Computed values

1. intermetallic OsAl (Pm-3m, No. 221), palladium impurity atoms dissolved, chemical-potential range limited by precipitation of the pure elements or by vacancies forming spontaneously, without other compounds as competing phases: optB86b-vdW on r²SCAN geometries (remark: the same calculation in r2SCAN missed its lab check; this route is in doubt) equilibrium E_a for Os-vacancy-assisted diffusion from the ground-state site, Os-rich 4.12 eV, equilibrium activation energy for diffusion by the Al vacancy mechanism, relative to its most stable site (Os-rich limit) 8.08 eV, equilibrium activation energy for diffusion by the Os vacancy mechanism, relative to its most stable site (Al-rich limit) 3.38 eV, equilibrium E_a for Al-vacancy-assisted diffusion from the ground-state site, Al-rich 10.29 eV